First-principles data

isolated neutral V–Kr atom pair, lowest electronic state found, unrestricted calculation by scalar-relativistic MP2 (remark: unlike r2SCAN's) → 2M_S at R = 1 Å 1, 2M_S at R = 1.4 Å 3